{"formula": "monoclinic MgY3O", "sg": "C2/m", "case": "B replacing O (B_O), 1 in every 7 substituted", "xc": "DFT-HSE06", "substitution energy [eV]": 5.33}
{"formula": "hexagonal TiMoSSe3", "sg": "P-6m2", "case": "vanadium replacing Ti, 1 in every 6 substituted", "xc": "r²SCAN+D3(BJ)", "substitution energy [eV]": 1.13}
{"formula": "In2AlN3", "sg": "R3", "case": "C substituting for N (site 2 of 4), 1 in 24", "xc": "DFT-r2SCAN", "substitution energy [eV]": 3.79}
{"formula": "tetradymite-type Sb2SeTe2", "case": "Ca replacing Sb (Ca_Sb), 1 in every 14 substituted", "xc": "PET-OMAD-S+D3(BJ) (machine-learned potential)", "substitution energy [eV]": -2.85}
{"formula": "Pd5InGe", "sg": "P4/mmm", "case": "Li substituting for Pd (12-fold site), 1 in 20", "xc": "DFT-r2SCAN", "substitution energy [eV]": -0.41}
{"formula": "tetragonal ScPt6Al", "sg": "P4/mmm", "case": "Ga replacing Pt (Ga_Pt) (next to 4 Al and 8 Pt), 1 in every 24 substituted", "xc": "DFT-PBEsol", "substitution energy [eV]": -0.93}
{"formula": "cubic Cr23C6", "sg": "Fm-3m", "case": "Ge replacing Cr (Ge_Cr) (12-fold site), 1 in every 23 substituted", "xc": "DFT-r2SCAN", "substitution energy [eV]": -1.17}
{"formula": "chalcopyrite-type zinc germanium diphosphide", "case": "Mg replacing Zn (Mg_Zn), 1 in every 8 substituted", "xc": "DFT-HSE06", "substitution energy [eV]": -0.25}